Calculated properties

H₂ on F/Ru(0001) at an F precoverage of 11.8 atoms/nm², 1.02 nm² cell; r²SCAN+rVV10//rev-vdW-DF2 (remark: the same calculation in rev-vdW-DF2 missed its lab check on clean surfaces; it may split as it lands; it binds differently on the clean surface); ΔE_ads relative to the clean surface (positive = weaker adsorption) 0.64 eV
CH₃ adsorbed on (211)-oriented rhodium after prior adsorption of 1.7 C₅H₅ groups per nm², 1.78 nm² cell; r²SCAN+rVV10//rev-vdW-DF2 (remark: the same calculation in rev-vdW-DF2 missed its lab check on clean surfaces; the search may have missed a lower arrangement of the layer; the slab's lower magnetic state isn't used; the clean surface's cell may differ in width); ΔE_ads relative to the clean surface (positive = weaker adsorption) 0.04 eV